Calculated properties

compound	space group	system	method	remark	result
reaction acac* → CH3C(O)CC(CH3)O* + H* on Ru/Si-terminated CsCl-type RuSi(110)	-	acac: acetylacetonate	optB88-vdW//rev-vdW-DF2	the same calculation in rev-vdW-DF2 missed its lab check	E_a from the adsorbed reactant 0.62 eV
gaseous CH3NC(CH3)NCH2	-	-	ωB97M-V//ωB97X-D3(BJ)	not checked against measurements	first adiabatic ionization energy 8.37 eV
Si(nPr)Cl3 adsorbed on dried amorphous SiO2, with strained, exposed Si and 1.4 free OH per nm²	-	coverage 0.69 per nm², intact	r2SCAN+rVV10	this method missed its lab check; one small patch, and a learned potential made the glass; the surface is metastable, as it has a lower form; at best metastable, as a reacted form is lower in r2SCAN+rVV10	E_ads (negative for stable adsorption) -0.79 eV
one Ru adatom on Ru(0001) with substitutional Au at x = 0.25 in the first atomic layer	-	-	r2SCAN+rVV10	not checked against measurements; the slab's magnetism may be an artefact; the added element's arrangement is assumed	lowest hopping diffusion barrier 1.392 eV
H_i in a-In-Ga-Zn-O (In:Ga:Zn = 1:4:1)	-	-	HSE06	a learned potential made the glass; probably too shallow; leaves out levels buried in the valence band	scatter (standard deviation) over sites of the occupied Kohn-Sham level of H, q = -1 0.25 eV
indium gallium oxide (amorphous, 1 In per 2 Ga)	-	O atom (bonded to 1 In and 2 Ga; 2.87 Å from the defect) at an O vacancy holding two H (charge +2; as one H on metal and a hydroxyl; the missing O was bonded to 4 Ga; nearest metals Ga at 1.8 Å, Ga at 2.0 Å, Ga at 2.2 Å, Ga at 2.2 Å and Ga at 3.3 Å)	r2SCAN	such values missed their lab check; a learned potential made the glass	C_Q(¹⁷O) 4.95 MHz; asymmetry η_Q of the quadrupole coupling tensor 0.28
WSi2	I4/mmm, #139	self-supporting film (orientation (001), thickness 0.39 nm), 3 atomic layers, both faces Si-terminated and cut 1.29 Å above the next W layer	PBEsol on rescaled r2SCAN geometries	this method missed its lab check on elements' work functions	WF 4.54 eV
GaN(11-20) surface without adsorbates	-	reaction H2O(g) → OH* + H* (dissociative adsorption; OH goes to the Ga atom and H to the N atom) at two bonded surface atoms (bare Ga and bare N), 1.14 nm² cell	RPBE//r2SCAN+rVV10	r2SCAN+rVV10 missed its lab check on barriers	ΔE‡ (from the adsorbed state) 1.03 eV; transition state energy with respect to the isolated reactants 0.10 eV; E_a,rev 1.20 eV
pristine (001) facet of monoclinic-phase WO3	-	ordered monolayer of the thiol C4H10S (R-SH → RS* + H*, R = butyl, H* on a surface anion), 1.84 molecules per nm², 1 per cell	optB88-vdW on rev-vdW-DF2 geometries	not checked against measurements; protons moved, so the layer isn't quite the equation's product	reaction energy per molecule relative to the uncoated surface and gas-phase molecules (negative = favorable) -1.37 eV
AlH2(acac) surface species on the (111) facet of Ir	-	acac: acetylacetonate	detailed balance with unit sticking on RPBE//rev-vdW-DF2	the same calculation in rev-vdW-DF2 missed its lab check on binding energies; a bond is so stretched that an adsorbate may be little more than its pieces	desorption rate constant at 200 °C, log10(k/s⁻¹) -10.3; desorption rate constant at 300 °C, log10(k/s⁻¹) -5.4; desorption rate constant at 400 °C, log10(k/s⁻¹) -2.1
one Ga atom on defect-free freestanding single-layer 1T-HfSe2	-	where it lands	r2SCAN+rVV10	-	electrons lost by Ga according to Bader charge analysis 0.64 e; minimum Ga–Se separation 2.76 angstrom
amorphous HfO2 surface with an initial OH density of 6.7 nm⁻², after uptake of 3.3 HCl nm⁻²	-	1.20 nm² cell	r2SCAN+rVV10	a rebuilt layer, which a real surface needn't reach; from a provisional projection; one patch of a glass that a learned potential made	mean ICOHP in the starting surface of the oxygen–hafnium back bonds that remain intact, surface O subsequently bonded to 1 added H -4.34 eV; back-bond strength as mean ICOHP after modification, intact O–Hf bonds of surface O bonded to 1 added H -2.43 eV